With HSE06, we obtain for monoclinic Ge2BiSbSe5 (Cm) (remark: doubtful: it includes the strain energy of another functional's geometry) an energy of mixing from Ge2Bi2Se5 and Ge2Sb2Se5 in the Cm structure of -3.248 meV/atom.